Sm4EuNi3C (space group Pmmm) was studied in r2SCAN, where its volume per atom equals 24.1 Å3/atom.